| compound | system | theory | remark | result |
|---|---|---|---|---|
| CN adlayer on Al-terminated NiAl(100) | simulation cell of 1.0 nm² in the surface plane | r2SCAN+rVV10//rev-vdW-DF2 | not checked against measurements | mean formation energy per adsorbate (9.0 per nm², against CH4(g), NH3(g) and H2(g)) 2.43 eV |
| SiH adlayer on the Rh(100) surface | simulation cell of 1.16 nm² in the surface plane | r2SCAN+rVV10//rev-vdW-DF2 | a forced packing, past saturation | mean formation energy per adsorbate (14.6 per nm², against SiH4(g) and H2(g)) -1.90 eV |
| CH₃CH(CH₂)CH₃-covered Al/Cu-terminated θ-CuAl₂(101) surface | simulation cell of 1.41 nm² in the surface plane | rev-vdW-DF2 | not checked against measurements; the surface itself rearranges; at best metastable in rev-vdW-DF2; may be far too high, as forms that rebuild the surface were set aside | mean formation energy per adsorbate (6.4 per nm², against CH4(g) and H2(g)) 3.05 eV |
| an adlayer of OH on Al/Cu-terminated η2-CuAl(001) (axes b < c < a) | 1.23 nm² cell | r2SCAN+rVV10//rev-vdW-DF2 | not checked against measurements; the surface itself rearranges; at best metastable in rev-vdW-DF2; lies above a mixture of thinner and denser layers in rev-vdW-DF2; may be far too high, as forms that rebuild the surface were set aside | mean formation energy per adsorbate (8.1 per nm², against H2O(g) and H2(g)) -1.45 eV; mean formation energy per adsorbate (12.2 per nm², against H2O(g) and H2(g)) -1.33 eV |